DFT results

CaFe2O4-type CaCo2O4; HSE06; calculated smallest direct gap: 3.55 eV
CaPt3O6 in Cmmm, No. 65; HSE06; calculated smallest direct gap: 1.11 eV